DFT results

When Zr2HfO6 (space group P-3m1) (under an applied pressure of 2.5 GPa) is calculated with PBE, the lattice constant a is 3.601 Å, the lattice constant c is 8.821 Å, the density is 7.661 g/cm³, the mean distance to the nearest neighbour is 2.201 Å, the shortest distance from O to its first shell of neighbours is 2.195 Å and the longest distance from O to its first shell of neighbours is 2.212 Å. When Mo2SeTe3 (space group P3m1) (+2% uniaxial strain along [11-20], other dimensions held) is calculated with PET-MAD-S 1.6+D3(BJ) (machine-learned potential) (remark: without LO-TO splitting), the highest zone-center phonon is 310 cm⁻¹. When Mn2IrCu (space group C2/m) (on the lattice of Mn2IrPd) is calculated with PBEsol, the magnetic moment is 0.0 μB per atom. We ran non-SCC DFTB (tight binding) on alpha-cristobalite silica (space group P41212) and found that its energy relative to the I-4m2 structure is -8.06 meV/atom. When NbMo3Se8 (space group P-6m2) is calculated with rev-vdW-DF2, the density of states within about 0.4 eV of the Fermi level is 0.221 states/eV per atom. We ran PET-OMat-S (machine-learned potential) on Fe9CoPt2 (space group P2/m) (+3.6% shear strain between [001] and [010]) and found that its energy relative to the unstrained cell is 4.535 meV/atom and its shear stress is 3.204 GPa. We ran PBEsol on Ga3Al3N4P2 (space group Cm) and found that its shortest distance from Al to its first shell of neighbours is 1.873 Å and its longest distance from Al to its first shell of neighbours is 2.003 Å. We ran PET-OMat-S (machine-learned potential) on cubic cesium antimonide (-3% uniaxial strain parallel to [110]) and found that its volume is 51 Å³ per atom. We ran PBE on ZrSi2C3 (space group P63mc) (remark: doubtful) and found that its mean electronic relative permittivity is 12.96 and its long-wavelength refractive index (mean over directions) is 3.600. We ran PBE on Sb5AlP6 (space group Pm) and found that its density is 4.847 g/cm³, its mean distance to the nearest neighbour is 2.564 Å, its lattice constant a is 7.127 Å, its lattice constant b is 3.913 Å, its lattice constant c is 10.15 Å and its β of the conventional cell is 95.81 °. We ran MACE-MPA-0 (machine-learned potential) on SnSi3O8 (space group Pmmm) and found that its volume is 9 Å³ per atom. When TiNb2N3 (space group I4/mmm) (+2% uniaxial strain parallel to [110]) is calculated with r2SCAN, the density of states within about 0.2 eV of the Fermi level is 0.468 states/eV per atom.